Relaxed structures from a DFT study of the aqueous oxidation of the Si-H bond of SiH(SiH3)F-H (a cluster model of silicon) by H2O2; 3 further explicit waters, multistep oxidation

They can include metastable forms and fragments. Learned potentials proposed many of the starting structures.

The reactants' complex (1 F, 13 H, 5 O and 2 Si atoms, singlet), relaxed in B3LYP-D4 in a continuum of water:
21
pbc="F F F"
F 1.189 -1.261 -3.028
Si 0.508 -1.177 -1.51
Si -1.636 -2.099 -1.769
H 1.461 -1.965 -0.701
O 0.411 -1.273 1.914
O -0.494 -1.119 0.805
O 0.649 2.673 0.445
O -1.552 1.247 1.311
O 2.26 0.589 1.344
H 0.553 0.273 -1.231
H -1.712 -3.43 -1.113
H -2.666 -1.213 -1.167
H -1.961 -2.273 -3.211
H 1.13 -0.604 1.718
H -0.956 -0.246 0.997
H 0.701 2.76 -0.521
H 0.801 3.567 0.789
H -2.328 1.448 0.767
H -0.839 1.843 0.981
H 1.747 1.375 1.044
H 2.736 0.884 2.135

The products' complex (1 F, 13 H, 5 O and 2 Si atoms, singlet), relaxed in B3LYP-D4 in a continuum of water:
21
pbc="F F F"
F 1.041 3.236 -1.283
Si 1.201 1.638 -0.972
Si -0.394 0.517 -2.285
H 0.054 1.336 1.001
O 0.996 1.395 0.633
O -2.095 -1.346 0.789
O 2.113 -0.923 1.709
O -1.427 1.156 1.563
O 0.323 -2.562 0.414
H 2.613 1.322 -1.278
H -1.764 0.858 -1.827
H -0.242 0.913 -3.71
H -0.186 -0.949 -2.166
H 1.775 -0.047 1.417
H -2.562 -1.357 -0.06
H 0.988 -2 0.884
H 1.998 -0.931 2.671
H -2.035 1.786 1.147
H -1.729 0.258 1.26
H -1.231 -1.803 0.616
H 0.562 -2.497 -0.524

An intermediate (1 F, 13 H, 5 O and 2 Si atoms, singlet), relaxed in B3LYP-D4 in a continuum of water:
21
pbc="F F F"
F -0.642 1.935 3.107
Si 0.124 0.758 2.075
Si -1.866 0.401 0.86
H 1.14 1.732 1.584
O 0.607 -1.771 0.94
O 1.159 -0.431 0.948
O 0.311 -2.321 -1.82
O 1.401 0.03 -1.46
O -0.089 2.077 -2.102
H 0.433 -0.151 3.21
H -2.881 -0.3 1.701
H -1.711 -0.389 -0.39
H -2.478 1.707 0.479
H 1.269 -2.272 1.45
H -1.008 1.832 -2.297
H 0.89 -3.022 -2.158
H 0.376 -2.377 -0.841
H 1.316 -0.117 -0.385
H 0.801 0.804 -1.719
H -0.152 2.694 -1.354
H 0.999 -0.819 -1.827

An intermediate (1 F, 13 H, 5 O and 2 Si atoms, singlet), relaxed in B3LYP-D4 in a continuum of water:
21
pbc="F F F"
F -3.446 2.866 0.651
Si -2.142 1.847 0.424
Si -1.783 0.895 2.538
H -2.67 0.933 -0.613
O 0.995 0.918 0.169
O -0.298 0.319 -0.028
O -0.1 -0.348 -2.558
O 2.442 -1.366 0.517
O 1.907 -2.132 -2.125
H -1.117 2.791 -0.068
H -2.092 -0.559 2.503
H -2.66 1.525 3.563
H -0.372 1.066 2.97
H 1.558 0.125 0.369
H -0.289 0.08 -1.01
H -0.877 -0.823 -2.89
H 0.619 -1.029 -2.491
H 3.375 -1.253 0.762
H 2.08 -1.974 1.182
H 2.171 -1.903 -1.205
H 2.701 -1.979 -2.66
